Computed values

Crystal	Symmetry	Case	Theory	Remark	Result
orthorhombic GeKNO	Pmmn, No. 59	-	DFT-PBEsol	-	formation energy -0.7 eV per atom
tetragonal O4PtSi	I41md, No. 109	-	DFT-PBEsol	-	directionally averaged hole effective mass (harmonic mean) 1.586 m₀
orthorhombic Mo2NbP4Ta	Amm2, No. 38	-	BEEF-vdW	-	theoretical energy band gap 0.0 eV
hexagonal MgSmZn	P-62m, No. 189	-	DFT-PBEsol	-	formation energy -0.2 eV per atom
Zr3W2	I4/mmm	on the lattice of Ta3W2	PET-OMat-S (machine-learned potential)	without LO-TO splitting	highest phonon wavenumber at q = 0 (without LO–TO splitting) 234 cm⁻¹
double perovskite Ba2LuNbO6	-	-	DFT-r2SCAN	-	theoretical energy band gap 3.5 eV
double perovskite La2NaO6Ta	-	biaxially strained by -2.4% in the (010) plane	SG4	-	volume 13 Å³/atom
cubic BaF6Fr2Sr	Fm-3m, No. 225	biaxially strained by +1% in the (111) plane	DFT-r2SCAN	-	lowest Γ-point phonon frequency excluding acoustic modes (imaginary reported as negative) -63.89 cm⁻¹
orthorhombic Ba2CdO3	Immm, No. 71	-	MACE-MPA-0 (machine-learned potential)	-	volume 19 Å³/atom
PtPbF6	R-3	-	DFT-PBEsol	without LO-TO splitting	highest phonon wavenumber at q = 0 (without LO–TO splitting) 580 cm⁻¹
K4PdPtH4	Cmmm	-	PET-MAD-S 1.6 (machine-learned potential)	without LO-TO splitting	highest phonon wavenumber at q = 0 (without LO–TO splitting) 1959 cm⁻¹
tetragonal Bi2K2O2SSe	P4mm, No. 99	-	DFT-PBEsol	-	theoretical minimum direct band gap 1.029 eV
CsKAuSb	P21/m	-	rev-vdW-DF2	-	theoretical energy band gap 0.8 eV
cubic InN2Ti7	Fm-3m, No. 225	-	DFT-HSE06	doubtful: it includes the strain energy of another functional's geometry	formation energy -0.9 eV per atom
rhombohedral HfO6SiZn2	R3, No. 146	-	DFT-PBEsol	-	CBM effective mass 0.36 m₀
Ca2AuN	R-3m	-	PET-OMat-S (machine-learned potential)	-	lowest Γ-point phonon frequency excluding acoustic modes (imaginary reported as negative) 71.29 cm⁻¹
BaSrGa2	P4/mmm	-	DFT-PBEsol	-	C13 23.41 GPa; C33 49.02 GPa; C44 25.76 GPa; intraband plasma frequency ω_p (isotropic average) 4.417 eV; free-carrier plasma energy in the ab plane 4.819 eV; ħω_p,c 3.479 eV
triclinic Br5CaClRe	P1, No. 1	-	rVV10	not the ground state	B_0 15 GPa
tetragonal Ag2Au3	I4/mmm, No. 139	-	DFT-PBEsol	doubtful	electronic density of states near the Fermi level (within about 0.2 eV) 0.235 states/eV per atom
CsNaH2	R3m	-	DFT-r2SCAN	without LO-TO splitting	highest phonon wavenumber at q = 0 (without LO–TO splitting) 816 cm⁻¹
rhombohedral Cl6LiNaSn2	R3, No. 146	-	DFT-PBEsol	-	Θ_D (elastic) 142.9 K
tetragonal AuCu2Li	P4/mmm, No. 123	-	HISS	-	electronic density of states near the Fermi level (within about 0.2 eV) 0.228 states/eV per atom; average electron speed at the Fermi level 10.81 10⁵ m/s; Hill-averaged shear modulus G_H 35.91 GPa; polycrystalline Young's modulus (Hill) 95.46 GPa; C11 115.6 GPa; C12 72.29 GPa
cubic AgIn2Sc	Fm-3m, No. 225	-	DFT-r2SCAN	-	density 7.501 g/cc; avg. NN distance r_NN 3.018 Å; cell parameter a 6.970 Å; average of the 8 shortest interatomic distances from the In site 3.018 Å
tetragonal Fe2Ti3Zn	P4/mmm, No. 123	-	N12	-	volume 13 Å³/atom
cubic PtSiTi	F-43m, No. 216	+1% biaxial (001) strain at constant perpendicular cell length	PBEsol+DMFT	-	highest long-lived on-site d-electron moment in the paramagnetic (PM) phase 0.000 μ_B; largest instantaneous d-shell magnetic moment 1.572 μ_B
tetragonal Rh3Sc2Ti	P4/mmm, No. 123	-	DFT (LDA)	-	theoretical energy band gap 0.0 eV
tetragonal OSc2	I41/amd, No. 141	-	r2SCAN+D3(BJ)-ATM	-	electronic density of states near the Fermi level (within about 0.2 eV) 0.578 states/eV per atom
Ca4N2ClI	P-6m2	-	PET-OMat-S (machine-learned potential)	-	volume 21 Å³/atom
CdHg3Se4	Pm-3m	-	SevenNet-0 (machine-learned potential)	-	highest phonon frequency at q = 0 for the cell used in the calculation 145.8 cm⁻¹
cubic barium fluorotitanate (BaTiF6)	Fm-3m, No. 225	-	r2SCAN+rVV10+SOC	doubtful	CBM effective mass 5.44 m₀
rhombohedral LaOPZn	R-3m, No. 166	ε = -4.5% along [11-20], all other strain components zero	HSE03	-	lowest Γ-point phonon frequency excluding acoustic modes (imaginary reported as negative) 78.01 cm⁻¹
tetragonal Cl2FRb	P4/mmm, No. 123	ε_[100] = -0.5%, uniaxial	DFT-HSE06	-	theoretical energy band gap 4.1 eV